First-principles data

DFT-PBE gives Sr2HfTiO6 in I4/m, No. 87 (remark: doubtful) a hole effective mass (harmonic mean over directions) of 2.030 m_0. PBE+D3 predicts that SnGeSi4O12 in C2, No. 5 has a hole effective mass (harmonic mean over directions) of 3.001 m_0 and an E_mix (ref. GeSi2O6 and SnSi2O6, both C2) of 4.171 meV/atom. DFT-r2SCAN gives ZnCd3Se2STe in Pm, No. 6 (remark: doubtful) a hole effective mass (harmonic mean over directions) of 0.531 m_0. DFT (LDA) predicts that a sheet of beta-InSe in P63/mmc (1 layer) has a hole effective mass (harmonic mean over directions) of 3.558 m_0. DFT-r2SCAN predicts that Zr3SnSi4S2O14 in Pm, No. 6 (remark: doubtful) has a hole effective mass (harmonic mean over directions) of 1.541 m_0. DFT-PBE gives Cd4S2TeSe in Pm, No. 6 (remark: doubtful: the gap is so narrow that the bands may be inverted) a hole effective mass (harmonic mean over directions) of 0.165 m_0. DFT-PBE predicts that Tl3AsSe2S in Cm, No. 8 has a hole effective mass (harmonic mean over directions) of 0.405 m_0. RPBE gives HfSnS4 in P2_1, No. 4 a hole effective mass (harmonic mean over directions) of 1.232 m_0. DFT (LDA) gives WSBr in F-43m, No. 216 (remark: doubtful) a hole effective mass (harmonic mean over directions) of 3.552 m_0. WC predicts that InGaAlAs3 in Imm2, No. 44 has a hole effective mass (harmonic mean over directions) of 0.091 m_0. DFT-r2SCAN gives CsRbPdCl6 in F-43m (remark: doubtful) a hole effective mass (harmonic mean over directions) of 1.750 m_0. DFT-PBEsol gives Ba2ScGaO4F2 in I4/mmm, No. 139 (remark: doubtful) a hole effective mass (harmonic mean over directions) of 1.034 m_0.